First-principles data

compound	space group	system	theory	minimum N-Cu distance [angstrom]
copper	#225	interstitial N paired with V substituting for Cu, cell with 108 lattice sites, defect–defect distance 4.08 Å, 1 bridging host atom, N 6-fold coordinated to Cu	DFT-r2SCAN	1.90